First-principles data

silicon in place of carbon close to where SiO2 meets the polar surfaces of the 4H polytype of SiC, in 4H-SiC, 6.4 Å from Si-face SiO2/4H-SiC(0001) interface 1, site coordinated by 4 Si / HSE06 (remark: one site in one model; one charge is only metastable; this method missed its lab check) / fixed-geometry +2 → +1 level above the valence-band edge of 4H-SiC 0.04 eV / E_rel (q: +2 → +1, after the vertical transition) 0.30 eV / mass-weighted atomic displacement on charge capture or emission, ΔQ (+2/+1) 0.9 amu^½ Å